Ru3ScC in Pm-3m, No. 221 / DFT (r2SCAN) / modulus of rigidity (G) 151 GPa / Young's modulus (Y) 379 GPa / Poisson's ratio σ 0.25 / crystal density 8.96 g/cm3 / bulk modulus −V(∂P/∂V) 253 GPa / universal anisotropy factor AU 0.18
Ga3Os in P4_2/mnm, No. 136 / DFT (r2SCAN) / Pugh's ductility index (B/G) 1.74 / longitudinal wave velocity 5.09 km/s / transverse acoustic velocity 2.90 km/s / mean sound speed 3.22 km/s / Debye temperature 367 K / theoretical minimum κL 0.89 W m⁻¹ K⁻¹
Zn3Au2Ag in Cmmm, No. 65 / DFT (r2SCAN) / elastic constant C44 59.6 GPa / elastic constant C55 54.7 GPa / elastic constant C66 6.8 GPa
GaCuCa in Imm2, No. 44 / DFT (r2SCAN) / volume per atom 19.4 Å^3/atom
Ti4O5 in I4/m / r2SCAN+U / slope of Eg versus pressure -19.7 meV/GPa / calculated slope of Eg versus the natural logarithm of volume 3.54 eV / calculated volume deformation potential of the minimum direct band gap -0.10 eV / d ln M/d ln V 0.99 / bulk modulus −V(∂P/∂V) 179 GPa
Na2BaMnP2O8 in P-3m1, No. 164 / r2SCAN+U / average Bader charge of Na 0.91 e / average Bader charge of Ba 1.66 e / average Bader charge of Mn 1.62 e / average Bader charge of P 3.86 e / average Bader charge of O -1.60 e
CaPdF4 in P21/c / DFT (r2SCAN) / formation energy -2.79 eV atom⁻¹
ordered Y5Ge1.5Si1.5 in P-62m, No. 189 / DFT (r2SCAN) / ρλ product along the least favorable axis 47.9 ×10⁻¹⁶ Ω m²